crystal, space group, theory, remark, computed bandgap energy [eV], expt.
SrMg2Ga2N4, P4/m, DFT-HSE06, -, 2.87, -
PrRu4B4, P4_2/n, DFT (LDA), 4f levels left out, 0.00, -
Si2As, R-3, HSE06+D3, -, 0.16, -
Mg3CdPo4, Pmn21, DFT-HSE06, -, 1.47, -
SbAsS3, Cmc21, DFT-HSE06, -, 0.71, "SbAsS3 (amorphous): optical gap = 1.87 eV (film, 298 K, indirect allowed Tauc fit, after 532 nm laser illumination, optical transmission)"
K6MgCl8, P6_3/mmc, DD-RSH-CAM, -, 8.91, -
BeB2O4, Cc, DFT-HSE06, -, 9.83, -
half-Heusler TiNiSn, F-43m, DFT-HSE06, -, 0.61, -
CuAuGaAlTe4, I-4, DFT-HSE06, -, 1.18, -
GeSiAs2, Cm, DD-RSH-CAM with spin-orbit coupling, -, 1.55, -
Na9TlCaPdSc4O14, P-1, DFT-r2SCAN, -, 2.51, -
Pt2ZnGa2, P-3m1, DFT-r2SCAN, -, 0.00, -
AlTe, P6_3/mmc, r2SCAN+rVV10, -, 1.08, -
Rb5Li8Mg6H8F17, Cmmm, DFT-HSE06, -, 4.24, -
TcPdAs6, Pn-3, revTPSS, -, 0.00, -
LiAlGe2Si7As2, R3m, DFT-HSE06, -, 0.00, -